{"compound": "bare Si(100) p(2×2) surface with tilted dimers", "system": "surface Si atom (bonded to 3 Si, and to O of the adsorbate; 0.4 Å below the adsorbate-free surface's top heavy atom) beside intact adsorbed SiMe3(OMe), coverage = 0.85/nm2", "method": "r2SCAN ΔSCF on r2SCAN+rVV10 geometries", "remark": "its lab check passed, but had no case like this; at best metastable, as a reacted form is lower", "EB(Si 2p3/2) (adsorbate-free surface E_vac = 0, calibrated to one experimental line) [eV]": 105.26, "Si 2p3/2 binding energy shift relative to the substrate peak [eV]": 1.02, "initial-state component of the Si 2p3/2 binding energy shift with respect to the substrate line [eV]": 0.89, "Si 2p3/2 XPS shift due to final-state effects, measured from the substrate's own peak [eV]": 0.13}
{"compound": "SiO2(101) (α-cristobalite, 4.9 F nm⁻²)", "system": "surface Si atom (bonded to F and 3 O; 1.9 Å below the surface's top heavy atom; one of 4 alike)", "method": "r2SCAN ΔSCF on r2SCAN+rVV10 geometries", "remark": "its lab check passed, but had no case like this", "vacuum-referenced Si 2p3/2 core-level binding energy calibrated against one experimental peak [eV]": 110.06, "Si 2p3/2 binding energy shift relative to the substrate peak [eV]": 0.28, "initial-state component of the Si 2p3/2 binding energy shift with respect to the substrate line [eV]": 0.06, "Si 2p3/2 XPS shift due to final-state effects, measured from the substrate's own peak [eV]": 0.22}
{"compound": "clean Ru(0001) surface", "system": "Si atom (bonded to H and 3 C) of intact adsorbed SiHMe3, coverage = 0.99/nm2", "method": "RPBE ΔSCF on r2SCAN+rVV10 geometries", "remark": "its lab check passed, but had no case like this; at best metastable, as a reacted form is lower", "Fermi-referenced Si 2p3/2 XPS binding energy calibrated to a single measured peak [eV]": 100.16}
{"compound": "am-Al2O3 with a surface OH concentration of 7.2 per nm²", "system": "Si atom (bonded to 4 Cl, and to O of the surface) of intact adsorbed SiCl4, coverage = 0.90/nm2", "method": "PBEsol ΔSCF on r2SCAN+rVV10 geometries", "remark": "its lab check passed, but had no case like this; one small patch, and a learned potential made the glass; the surface is metastable, as it has a lower form; a bond of the surface opens", "EB(Si 2p3/2) (adsorbate-free surface E_vac = 0, calibrated to one experimental line) [eV]": 108.37}
{"compound": "clean Co(0001) surface", "system": "Si atom (in C2H6Si; bonded to 2 C, and to 3 Co of the surface) of reacted SiMe3Cl (split into C2H6Si (on Co), CH3 (on Co) and Cl (on Co)), coverage = 1.19/nm2", "method": "RPBE ΔSCF on r2SCAN+rVV10 geometries", "remark": "its lab check passed, but had no case like this; other products may be lower", "Fermi-referenced Si 2p3/2 XPS binding energy calibrated to a single measured peak [eV]": 99.23}
{"compound": "CoSi2(111) without adsorbates, its outer trilayer consisting of one Co plane between two Si planes", "system": "surface Si atom (bonded to 3 Co and 3 Si, and to Cl of the adsorbate; 0.1 Å below the adsorbate-free surface's top heavy atom) beside reacted SiMeCl3 (split into CH3Cl2Si (on Co and Si) and Cl (on Co and Si)), coverage = 0.91/nm2", "method": "RPBE ΔSCF on r2SCAN+rVV10 geometries", "remark": "its lab check passed, but had no case like this; other products may be lower", "Fermi-referenced Si 2p3/2 XPS binding energy calibrated to a single measured peak [eV]": 99.63, "Si 2p3/2 binding energy shift relative to the substrate peak [eV]": 0.14}
{"compound": "a-Si3N4 with 4.3 NH2 sites and 4.3 NH sites per nm² of surface", "system": "surface Si atom (bonded to 3 N, and to N of the adsorbate; 1.3 Å below the adsorbate-free surface's top heavy atom) beside intact adsorbed Zr(NMe2)4, coverage = 0.86/nm2", "method": "HSE06 ΔSCF on r2SCAN+rVV10 geometries", "remark": "its lab check passed, but had no case like this; one small patch, and a learned potential made the glass; the surface is metastable, as it has a lower form; partly dissociated, with a bond stretched by over 18%; a bond of the surface opens", "EB(Si 2p3/2) (adsorbate-free surface E_vac = 0, calibrated to one experimental line) [eV]": 106.02, "Si 2p3/2 binding energy shift relative to the substrate peak [eV]": 0.75}
{"compound": "clean W(110) surface", "system": "Si atom (in C3H7Si; bonded to C, and to 4 W of the surface) of reacted Si(nPr)Cl3 (split into C3H7Si (on W) and 3 × Cl (on W)), coverage = 0.88/nm2", "method": "RPBE ΔSCF on r2SCAN+rVV10 geometries", "remark": "its lab check passed, but had no case like this; other products may be lower", "Fermi-referenced Si 2p3/2 XPS binding energy calibrated to a single measured peak [eV]": 98.76}
{"compound": "Si0.5Ge0.5(100)-p(2×2) (clean, asymmetric-dimer model)", "system": "surface Si atom (bonded to 2 Si and Ge, and to N of the adsorbate; 0.6 Å below the adsorbate-free surface's top heavy atom) beside intact adsorbed pyridine, coverage = 0.82/nm2", "method": "HSE06 ΔSCF on r2SCAN+rVV10 geometries", "remark": "one random arrangement of the alloy", "EB(Si 2p3/2) (adsorbate-free surface E_vac = 0, calibrated to one experimental line) [eV]": 104.83, "Si 2p3/2 binding energy shift relative to the substrate peak [eV]": 0.60}
{"compound": "NiSi(010) (clean surface, Pnma indexing, b = shortest axis)", "system": "surface Si atom (bonded to 2 Ni, and to O and N of the adsorbate; 0.3 Å above the adsorbate-free surface's top heavy atom) beside reacted NO (split into N (on Ni and Si) and O (on Si)), coverage = 0.89/nm2", "method": "r2SCAN ΔSCF on r2SCAN+rVV10 geometries", "remark": "its lab check passed, but had no case like this; the thin slab distorts; the surface is metastable, as it has a lower form; other products may be lower", "Fermi-referenced Si 2p3/2 XPS binding energy calibrated to a single measured peak [eV]": 100.38, "Si 2p3/2 binding energy shift relative to the substrate peak [eV]": 0.82, "initial-state component of the Si 2p3/2 binding energy shift with respect to the substrate line [eV]": 0.41, "Si 2p3/2 XPS shift due to final-state effects, measured from the substrate's own peak [eV]": 0.41}
{"compound": "4H-SiC(0001) slab with one H atom bonded to each top-layer Si atom", "system": "surface Si atom (bonded to H and 3 C; level with the surface's top heavy atom; one of 12 alike)", "method": "HSE06 ΔSCF on r2SCAN+rVV10 geometries", "vacuum-referenced Si 2p3/2 core-level binding energy calibrated against one experimental peak [eV]": 105.52, "Si 2p3/2 binding energy shift relative to the substrate peak [eV]": -0.12}
{"compound": "clean C54 TiSi2(001) surface", "system": "surface Si atom (bonded to Si and 4 Ti, and to Al of the adsorbate; 0.2 Å below the adsorbate-free surface's top heavy atom) beside reacted AlCl3 (inserted into a surface bond), coverage = 0.64/nm2", "method": "RPBE ΔSCF on r2SCAN+rVV10 geometries", "remark": "its lab check passed, but had no case like this; the thin slab distorts; the surface is metastable, as it has a lower form; other products may be lower", "Fermi-referenced Si 2p3/2 XPS binding energy calibrated to a single measured peak [eV]": 99.05, "Si 2p3/2 binding energy shift relative to the substrate peak [eV]": -0.03}
{"compound": "clean NiAl(110)", "system": "Si atom (bonded to 3 H, and to 2 Ni of the surface; one of 2 alike) of intact adsorbed Si2H6, coverage = 1.08/nm2", "method": "PBEsol ΔSCF on r2SCAN+rVV10 geometries", "remark": "its lab check passed, but had no case like this; partly dissociated, with a bond stretched by over 18%", "Fermi-referenced Si 2p3/2 XPS binding energy calibrated to a single measured peak [eV]": 99.93}
{"compound": "p(2×2)-O/Ir(111) (0.25 ML, fcc hollow)", "system": "Si atom (bonded to 2 N and 2 C) of intact adsorbed SiMe2(NMe2)2, coverage = 0.98/nm2", "method": "PBEsol ΔSCF on r2SCAN+rVV10 geometries", "remark": "its lab check passed, but had no case like this; the hole is probably overscreened in this small cell", "Fermi-referenced Si 2p3/2 XPS binding energy calibrated to a single measured peak [eV]": 100.91}
{"compound": "clean Cu(111) surface", "system": "Si atom (bonded to 3 H, and to 3 Cu of the surface) of intact adsorbed SiH3, coverage = 1.14/nm2", "method": "PBEsol ΔSCF on r2SCAN+rVV10 geometries", "remark": "its lab check passed, but had no case like this", "Fermi-referenced Si 2p3/2 XPS binding energy calibrated to a single measured peak [eV]": 99.63}